the scandium indium oxide Sc2In4O9 in #165 was studied in G0W0 with the Bethe-Salpeter equation (from r2SCAN), where its lowest direct exciton energy (G0W0+BSE) equals 4.26 eV and its calculated exciton binding energy included in the optical gap equals 0.23 eV.

Within r2SCAN+rVV10, the (102) surface of barium lanthanum oxide BaLaO in #129 is found to have a specific surface energy of 0.5 J m⁻².

Within the study of adsorption in HSE06+D4 (starting from r2SCAN+rVV10's structures), the Ag2CdGeSeTe3 (010) surface in #8 is found to have an E_ads of CO (HSE06+D4) of -0.43 eV.

The (10-10) surface of rhombohedral Al4C3 in R-3m was studied in r²SCAN (remark: may be polar), where its specific surface energy equals 2.0 J m⁻².